Computed values

[LDA] In2Pd2RhSnY3 [Cm], neutral Y vacancy (VY) (site 2 of 2), 27-atom cell, from the pure elements (remark: doubtful: it includes the strain energy of another functional's geometry): defect formation energy = 3.85 eV
[PET-OMat-S (machine-learned potential)] Al5As3InP3 [P3m1], neutral P-on-As antisite defect (PAs) (site 1 of 3), 36-atom cell, from the pure elements: defect formation energy = -0.30 eV
[r²SCAN+rVV10] Fe-Pt compound FePt [Pmma], neutral Fe vacancy (VFe), 32-atom cell, Fe-rich (remark: doubtful: it includes the strain energy of another functional's geometry): defect formation energy = 1.59 eV
[GGA-PBEsol] CdSTe2Zn2 [I-4m2], neutral Cd-on-Zn antisite defect (CdZn), 30-atom cell, from the pure elements: defect formation energy = 0.10 eV
[LDA] MnCr2Se4 [P-1], neutral Mn vacancy, 28-atom cell, from the pure elements (remark: doubtful: it includes the strain energy of another functional's geometry): defect formation energy = 0.68 eV
[PET-OMat-S (machine-learned potential)] Mg-Pd-In compound Mg5Pd4In4 [P-1], neutral Mg-on-In antisite defect (MgIn), 26-atom cell, from the pure elements (remark: doubtful: it relaxed to a cell whose proportions differ from the given one's by over 8%): defect formation energy = -0.24 eV
[r²SCAN+SOC] cesium lutetium bismuth sulfide Cs2Lu2Bi2S [I4/mmm], neutral Cs vacancy (VCs), 35-atom cell, from the pure elements: defect formation energy = 1.67 eV
[r²SCAN] NbWCN [Cm], neutral W vacancy (site 2 of 2), 24-atom cell, from the pure elements: defect formation energy = 4.16 eV
[r²SCAN] Ge2SSe2Sn [P1], neutral S-on-Se antisite defect (SSe) (site 4 of 4), 36-atom cell, from the pure elements (remark: doubtful: it includes the strain energy of another functional's geometry): defect formation energy = -0.08 eV
[PET-MAD-S 1.6 (machine-learned potential)] Sc-Ir-Pt compound Sc6Ir5Pt [Cmmm], neutral Sc vacancy (VSc) (next to 7 Ir, 1 Pt and 6 Sc), 36-atom cell, from the pure elements: defect formation energy = 3.94 eV
[SOGGA] Mo-Pt-Ni compound MoPtNi2 [I4/mmm], neutral Mo vacancy (VMo), 32-atom cell, from the pure elements: defect formation energy = 1.45 eV
[r²SCAN] Pd-Cu-In compound PdCu4In [F-43m], neutral interstitial H (H(i)), 24-atom cell, from the pure elements: defect formation energy = 0.37 eV
[PET-OMat-S (machine-learned potential)] zirconium titanium nitride Zr3Ti2N5 [I4/mmm], neutral Ti-on-Zr antisite defect (TiZr) (site 2 of 2), 50-atom cell, from the pure elements: defect formation energy = 0.13 eV
[GGA-PBEsol] cobalt copper oxide CoCuO3 [R-3], neutral Co vacancy (VCo), 40-atom cell, from the pure elements (remark: doubtful: the cells may be in different spin or electronic states, so their differences needn't come from the stated change): defect formation energy = 4.71 eV
[PET-MAD-S 1.6 (machine-learned potential)] tin germanide Sn2Ge3 [C2/m], neutral Ge vacancy (VGe) (site 3 of 3), 30-atom cell, Ge-rich: defect formation energy = 1.79 eV
[PET-OMAD-S (machine-learned potential)] W-Mo-Ru compound W3MoRu12 [Pmm2], neutral W vacancy (VW) (site 3 of 3), 32-atom cell, from the pure elements: defect formation energy = 4.03 eV
[r²SCAN+D4+SOC] beryllium cadmium zinc selenide Be2CdZn2Se5 [R3m], neutral Cd vacancy (VCd), 40-atom cell, from the pure elements (remark: doubtful: it includes the strain energy of another functional's geometry): defect formation energy = 2.65 eV
[PBEsol+D3(BJ)] As2SSe2 [P-1], neutral S-on-As antisite defect (SAs) (next to 3 Se), 50-atom cell, from the pure elements (remark: doubtful: it includes the strain energy of another functional's geometry): defect formation energy = 0.10 eV
[r²SCAN] zirconium tantalum niobium nitride ZrTaNb4N6 [P3m1], neutral Nb vacancy (VNb) (site 3 of 4), 48-atom cell, from the pure elements: defect formation energy = 2.56 eV
[HSE] hafnium tantalum niobium oxide Hf2TaNbO8 [Cmm2], neutral O vacancy (VO) (site 3 of 4), 24-atom cell, from the pure elements (remark: doubtful: it includes the strain energy of another functional's geometry): defect formation energy = 5.57 eV
[r²SCAN] indium gallium antimonide InGa7Sb8 [Pmm2], neutral Sb vacancy (VSb) (site 2 of 6), 32-atom cell, from the pure elements: defect formation energy = 2.66 eV
[r²SCAN+SOC] Ti3Nb2CN4 [I4mm], neutral Nb vacancy (next to 4 C and 2 N), 50-atom cell, from the pure elements (remark: doubtful: it includes the strain energy of another functional's geometry): defect formation energy = 2.87 eV
[rSCAN] MgNa4Se6Si2 [C2], neutral Se-on-Na antisite defect (SeNa) (site 1 of 4), 26-atom cell, from the pure elements (remark: doubtful: it includes the strain energy of another functional's geometry): defect formation energy = 4.01 eV
[GGA-PBEsol] Ca-Rh-In compound Ca3Rh8In [Cm], neutral Ca-on-Rh antisite defect (CaRh) (site 4 of 4), 36-atom cell, from the pure elements: defect formation energy = 0.88 eV